gaseous Ir(OMe)3, name: trimethoxoiridium / ωB97M-V without VV10//ωB97X-D3(BJ) (remark: not checked against measurements) / mean static electronic polarizability ⟨α⟩: 14.1 Å^3
gaseous Si(OMe)3(StBu), name: (tert-butanethiolato)trimethoxysilane / ωB97M-V without VV10//ωB97X-D3(BJ) (remark: not checked against measurements) / mean static electronic polarizability ⟨α⟩: 21.2 Å^3
gaseous Ta(SH)2, name: bis(sulfanyl)tantalum / ωB97M-V without VV10//ωB97X-D3(BJ) (remark: not checked against measurements; a ground state's spin is unsure) / mean static electronic polarizability ⟨α⟩: 14.9 Å^3
gaseous BCl2I, name: dichloroiodoborane / ωB97M-V without VV10//ωB97X-D3(BJ) (remark: not checked against measurements) / mean static electronic polarizability ⟨α⟩: 11.3 Å^3
gaseous HfOBr, name: bromooxohafnium / ωB97M-V without VV10//ωB97X-D3(BJ) (remark: not checked against measurements) / mean static electronic polarizability ⟨α⟩: 13.6 Å^3
gaseous AlMe3(NMe3), name: trimethyl(trimethylamine)aluminium / ωB97M-V without VV10//ωB97X-D3(BJ) (remark: not checked against measurements) / mean static electronic polarizability ⟨α⟩: 16.8 Å^3
gaseous CH2ClI, name: chloroiodomethane / ωB97M-V without VV10//ωB97X-D3(BJ) (remark: not checked against measurements) / mean static electronic polarizability ⟨α⟩: 9.39 Å^3
gaseous Ge(OMe), name: methoxogermanium / ωB97M-V without VV10//ωB97X-D3(BJ) (remark: not checked against measurements) / mean static electronic polarizability ⟨α⟩: 8.39 Å^3
gaseous Pt(CO)4, name: tetracarbonylplatinum / ωB97M-V without VV10//ωB97X-D3(BJ) (remark: not checked against measurements) / mean static electronic polarizability ⟨α⟩: 14.3 Å^3
gaseous PdBr, name: palladium monobromide / ωB97M-V without VV10//ωB97X-D3(BJ) (remark: not checked against measurements) / mean static electronic polarizability ⟨α⟩: 7.59 Å^3
gaseous SiH2(NCMe), name: (acetonitrile)dihydridosilicon / ωB97M-V without VV10//ωB97X-D3(BJ) (remark: not checked against measurements) / mean static electronic polarizability ⟨α⟩: 11.4 Å^3
gaseous AsH2(NEt2), name: (diethylamino)arsine / ωB97M-V without VV10//ωB97X-D3(BJ) (remark: not checked against measurements) / mean static electronic polarizability ⟨α⟩: 13.7 Å^3
gaseous TiOBr2, name: dibromooxotitanium / ωB97M-V without VV10//ωB97X-D3(BJ) (remark: not checked against measurements) / mean static electronic polarizability ⟨α⟩: 11.8 Å^3
gaseous VH3, name: vanadium trihydride / ωB97M-V without VV10//ωB97X-D3(BJ) (remark: not checked against measurements) / mean static electronic polarizability ⟨α⟩: 6.21 Å^3
gaseous ZnS, name: zinc monosulfide / ωB97M-V without VV10//ωB97X-D3(BJ) (remark: not checked against measurements) / mean static electronic polarizability ⟨α⟩: 8.91 Å^3
gaseous WCl5(NCMe), name: (acetonitrile)pentachlorotungsten / ωB97M-V without VV10//ωB97X-D3(BJ) (remark: not checked against measurements) / mean static electronic polarizability ⟨α⟩: 23.1 Å^3
gaseous TaCl4(NEtMe), name: tetrachloro(ethylmethylamido)tantalum / ωB97M-V without VV10//ωB97X-D3(BJ) (remark: not checked against measurements) / mean static electronic polarizability ⟨α⟩: 22.0 Å^3
gaseous NbI3, name: niobium triiodide / ωB97M-V without VV10//ωB97X-D3(BJ) (remark: not checked against measurements) / mean static electronic polarizability ⟨α⟩: 25.5 Å^3
gaseous IrBr2, name: iridium dibromide / ωB97M-V without VV10//ωB97X-D3(BJ) (remark: not checked against measurements) / mean static electronic polarizability ⟨α⟩: 13.0 Å^3
gaseous TaF4(OH), name: tetrafluoro(hydroxo)tantalum / ωB97M-V without VV10//ωB97X-D3(BJ) (remark: not checked against measurements) / mean static electronic polarizability ⟨α⟩: 6.56 Å^3
gaseous Mo(OEt), name: ethoxomolybdenum / ωB97M-V without VV10//ωB97X-D3(BJ) (remark: not checked against measurements) / mean static electronic polarizability ⟨α⟩: 14.1 Å^3
gaseous BH2, name: boron dihydride / ωB97M-V without VV10//ωB97X-D3(BJ) (remark: not checked against measurements) / mean static electronic polarizability ⟨α⟩: 3.15 Å^3
gaseous Te(CF3), name: (trifluoromethyl)tellurium / ωB97M-V without VV10//ωB97X-D3(BJ) (remark: not checked against measurements) / mean static electronic polarizability ⟨α⟩: 8.13 Å^3
gaseous SbOBr3, name: tribromooxoantimony / ωB97M-V without VV10//ωB97X-D3(BJ) (remark: not checked against measurements) / mean static electronic polarizability ⟨α⟩: 16.3 Å^3
gaseous Si(vinyl)3, name: trivinylsilicon / ωB97M-V without VV10//ωB97X-D3(BJ) (remark: not checked against measurements) / mean static electronic polarizability ⟨α⟩: 17.2 Å^3
gaseous GaH3(NMe3), name: trihydrido(trimethylamine)gallium / ωB97M-V without VV10//ωB97X-D3(BJ) (remark: not checked against measurements) / mean static electronic polarizability ⟨α⟩: 12.2 Å^3
gaseous IrO2F, name: fluorodioxoiridium / ωB97M-V without VV10//ωB97X-D3(BJ) (remark: not checked against measurements) / mean static electronic polarizability ⟨α⟩: 6.15 Å^3
gaseous SnH2(CO), name: carbonyldihydridotin / ωB97M-V without VV10//ωB97X-D3(BJ) (remark: not checked against measurements) / mean static electronic polarizability ⟨α⟩: 9.87 Å^3
gaseous YF3, name: yttrium trifluoride / ωB97M-V without VV10//ωB97X-D3(BJ) (remark: not checked against measurements) / mean static electronic polarizability ⟨α⟩: 4.56 Å^3
gaseous ReCl5, name: rhenium pentachloride / ωB97M-V without VV10//ωB97X-D3(BJ) (remark: not checked against measurements) / mean static electronic polarizability ⟨α⟩: 17.8 Å^3
gaseous MoCpCl(CO)2, name: dicarbonylchloro(cyclopentadienyl)molybdenum / ωB97M-V without VV10//ωB97X-D3(BJ) (remark: not checked against measurements; a ground state's spin is unsure) / mean static electronic polarizability ⟨α⟩: 20.1 Å^3
gaseous AlH2(OH2), name: aquadihydridoaluminium / ωB97M-V without VV10//ωB97X-D3(BJ) (remark: not checked against measurements) / mean static electronic polarizability ⟨α⟩: 8.20 Å^3